Simulation summary

Br₂ClHRb₄ (space group P2/m, no. 10) / LDA (remark: doubtful) / hole effective mass (harmonic mean over directions) 4.000 m_0
AlLa (space group Pm-3m, no. 221) / PBEsol / heat of formation -0.34 eV/atom
RhRuScZr (space group F-43m, no. 216) / PBEsol (remark: without LO-TO splitting) / ω_max(Γ) 255 1/cm
AlNiRh₂ (space group P4/mmm, no. 123) / r2SCAN / heat of formation -0.55 eV/atom